With HSE06 on r2SCAN+rVV10 geometries, we obtain for a freestanding (001)-oriented monoclinic ZrO2 (P21/c) thin film with a thickness of 6 cation layers (NH3 adsorbed on both faces, 1 per 27 Å² on each) (remark: not checked against measurements; sensitive to the arrangement of H; the k-mesh can miss a band edge) an ionisation energy (mean of both faces) of 6.69 eV, an electron affinity (mean of both faces) of 1.93 eV and a calculated band gap (counting any surface states) of 4.76 eV. Calculations on the decomposition of chemisorbed or physisorbed Ti(NH2)Cl3 to surface-bound Ti(NH)Cl3 and H on N/Ti-terminated TiN(100) with rev-vdW-DF2 (remark: this method puts whole depositions too far uphill) yield a reaction energy (each species adsorbed separately) of 0.87 eV. Calculations on interstitial Ti in monoclinic HfO2 in P21/c (net spin 1 μB at charge +1 and 0 μB at charge 0) with HISS (remark: the spin is unsure; such barriers missed their lab check, and real ones can be far lower) yield a classical capture barrier from the configuration-coordinate curves (electron capture at charge +1) of 0.01 eV and a Marcus capture barrier (electron capture at charge +1) of 0.01 eV. With r2SCAN ΔSCF on r2SCAN+rVV10 geometries, we obtain for an Al atom (bonded to 2 C, and to O and Ru of the surface) of intact adsorbed AlHMe2 on (2×2)-O_hcp/Ru(0001) at θ_O = 0.25 (coverage 0.99 × 10¹⁴ cm⁻²) (remark: its lab check passed, but had no case like this; partly dissociated, with a bond stretched by over 18%; its calibration, in a metal, may not carry over; at best metastable, as a reacted form is lower) a core-level Al 2p3/2 binding energy (from the Fermi level, calibrated to one measured line) of 72.61 eV. With DFT-HSE06, we obtain for a V_{O} center in bixbyite In2O3 in Ia-3, cubic (spin magnetic moments of 0 and 1 μB in charge states +2 and +1, respectively) (remark: the host also self-traps holes; such values missed their lab check) an emission width at 0 K (hole capture at charge +1) of 0.39 eV. With rev-vdW-DF2, we obtain for the band of the antisymmetric C-H stretch of CH3 bonded to O (4 modes per cell) at the reacting site after the step O-H* + Si(nPr)(OMe)3 → O-Si(nPr)(OMe)2* + MeOH on a-SiO2 terminated by OH at an areal density of 4.1 nm⁻² (A_cell = 1.5 nm²) (remark: one small patch, and a learned potential made the glass; the product may have lower forms) a mean length of the stretching bonds of 1.101 Å. With RPBE//r2SCAN+rVV10, we obtain for the reaction La(hfac)3* → La vacancy + La(hfac)3(g) at a top La atom (originally bonded to 8 Cl) on LaCl3(10-10) slab (A = 1.96 nm² per surface cell) (remark: not checked against measurements; a state may be metastable) a desorption energy of the etch product of -1.02 eV. With rev-vdW-DF2, we obtain for Co(acac)2 adsorbed on Si-terminated CoSi2(111) precovered with 4.0 Si per nm² (1.49 nm² cell, acac: acetylacetonate) a shortest bond from adsorbate Co to surface Si of 2.32 Å, a shortest bond from adsorbate Co to surface Co of 2.79 Å, a shortest bond from adsorbate O to surface Si of 1.79 Å, a longest C-C bond length within the adsorbate of 1.51 Å, a longest Co-O bond length within the adsorbate of 2.22 Å and a longest C-O bond length within the adsorbate of 1.36 Å. Calculations on the etch step *MoOF3 + *F → MoOF4(g) (the Mo is an adatom, and takes F from the terrace) on Mo(110) with a terrace F density of 3.6 per nm² (A = 1.12 nm² per surface cell) with rev-vdW-DF2//r2SCAN+rVV10 (remark: not checked against measurements) yield a reaction energy (to the adsorbed product in its lowest form found) of 0.45 eV. With LAK on r2SCAN geometries, we obtain for germanium (space group Fd-3m) substitutionally doped with arsenic to 2.0×10²⁰ atoms/cm³ (0.463 atomic percent) (periodically repeated neutral dopants, lattice constants fixed at the undoped r2SCAN values, no SOC, L-point conduction band edge) (remark: not checked against measurements) a band velocity relative to the undoped band's (corrected for the array's band folding, at the Fermi surface) of 0.96, a spectral weight kept by the unfolded band (at the Fermi surface) of 89 %, a share of the band on As (at the Fermi surface) of 2.7 % and a share of the band on the replaced atom before doping (at the Fermi surface) of 0.5 %. Calculations on dual cation-doped m-ZrO2 (P21/c) with La on 3.12% and Ga on 3.12% of cation sites and charge-compensating vacancies on 1.56% of O sites (zero external stress, random alloy modelled by one Zr30LaGaO63 SQS) with DFT (LDA) yield a mean static permittivity (at fixed strain) of 20.0, a lowest principal static permittivity (at fixed strain) of 16.9, a middle principal static permittivity (at fixed strain) of 21.0 and a highest principal static permittivity (at fixed strain) of 22.2. With r2SCAN+rVV10, we obtain for t-Hf0.5Zr0.5O2:Cr (P42/nmc) with 6.25% Cr on the cation sublattice and 1.56% charge-compensating V_O on the O sublattice (zero external stress, random alloy modelled by one Hf15Zr15Cr2O63 SQS) (remark: the tetragonal cell is distorted, and is tetragonal only on average) a density of 8.017 g/cm³ and an effective polar phonon frequency of 234 cm-1. With r2SCAN + spin-orbit coupling, we obtain for moncheite (PtTe2) (r2SCAN-relaxed structure) (remark: without dispersion, so weakly bound layers or chains may lie too far apart) a ballistic conductance per area (across the (0001) plane) of 0.328 ×10¹⁵ S/m², a ballistic conductance per area (across the (10-10) plane) of 0.306 ×10¹⁵ S/m², a ballistic conductance per area (across the (11-20) plane) of 0.309 ×10¹⁵ S/m² and a ballistic conductance per area (across the (10-11) plane) of 0.309 ×10¹⁵ S/m². With HISS, we obtain for interstitial hydrogen in low-density amorphous InGaZnO4 (4.75 g/cm³) (averaged over sites, E_F = CBM, ½H2 reference) (remark: a learned potential made the glass; not checked against measurements; some of its traps are shallow in r2SCAN, and may ionise in a larger cell) a formation energy (charge -1) of -0.04 eV. With HSE06-D3(BJ)//r2SCAN+rVV10, we obtain for the etch step (*N)2SnF2 + HF(g) + H2O(g) → (*N)SnF3···*NH + H2O(g) (HF adding across the Sn-N back bond, with H2O as the proton's relay; once the site has reacted with 1 HF; Sn in place of the reacting Si atom; the site also has a dative bond to *NH2) on β-phase Si3N4 (0001) surface functionalized with NH2 at 6.0 groups/nm² and NH at 6.0 groups/nm² (1.50 nm² slab model) a calculated gap of the thin slab with its surface states (before the step) of 4.42 eV, a highest occupied level of the slab (before the step, relative to vacuum) of -5.31 eV, a lowest unoccupied level of the slab (before the step, relative to vacuum) of -0.89 eV, a calculated gap of the thin slab with its surface states (at the transition state) of 4.48 eV, a calculated gap of the thin slab with its surface states (after the step, with any gaseous product gone) of 4.61 eV and a highest occupied level of the slab (after the step, with any gaseous product gone, relative to vacuum) of -5.59 eV. Calculations on hexagonal Ta6Ga5 in P63/mmc, hexagonal (r2SCAN-relaxed structure) with PBEsol + Boltzmann transport with a constant mean free path (remark: the same calculation in r2SCAN missed its lab check) yield an ordinary weak-field Hall coefficient at 295 K (negative if electron-like) (field along a) of 7.08 ×10⁻¹⁰ m³/C, an ordinary weak-field Hall coefficient at 295 K (negative if electron-like) (field along c) of 8.76 ×10⁻¹⁰ m³/C and an ordinary weak-field Hall coefficient at 295 K (negative if electron-like) (averaged over directions) of 7.64 ×10⁻¹⁰ m³/C.